First-principles data

BiSbB2O6 in P1, #1 by r²SCAN => magnetic moment 0.00 μB per atom
AgKTe in P4/nmm, #129 by HSE06 => calculated band gap 1.62 eV
ZnHf in Pm-3m, #221 by r²SCAN => density 11.49 g/cm³, energy above competing phases 10 meV/atom, cohesive energy 4.15 eV/atom, states at Fermi level 0.23 per eV per atom
WHgBa2O6 in Fm-3m, #225 by r2SCANh => calculated least direct gap 4.17 eV, density 8.35 g/cm³, energy above competing phases 47 meV/atom
VCo2Zn in Fm-3m by r²SCAN => largest atomic moment 1.35 μB, magnetisation 0.00 T, size of the spin polarisation at Fermi level 0.0 %
MnFePt2 in P4/mmm by r²SCAN => volume 14.3 Å³ per atom
MgRb2Sb4O12 in P-31m, #162 by r2SCAN+rVV10 => shear modulus 20 GPa, Young's modulus 53 GPa
RbEuO2 in R-3m by r²SCAN => calculated band gap 0.27 eV
FeTl3F5 in Cmcm, #63 by r2SCAN+U (remark: the magnetic order is undecided) => magnetic moment 0.44 μB per atom
CoNb3 in Pm-3n, #223 by r²SCAN => bulk modulus 189 GPa
ZrCdF6 in R-3, #148 by r2SCAN+U => density 3.79 g/cm³, energy above competing phases 28 meV/atom
Pt2Ir3B3 in P3m1, #156 by r²SCAN => volume 11.9 Å³ per atom
Rh3Fe2YSb3 in Imm2, #44, transition: Curie by PBE force theorem, mean field => mean-field Curie temperature by the force theorem 790 K
Cu11S8 in R3m, #160 by r²SCAN => volume 15.9 Å³ per atom
tetragonal PdO in P4_2/mmc, #131 by HSE06 => calculated band gap 0.90 eV; vs lab value: optical gap 0.8 eV (298 K, Kramers-Kronig analysis)
W2Ta2HfC5 in R-3m, #166 by r²SCAN => formation energy -0.49 eV per atom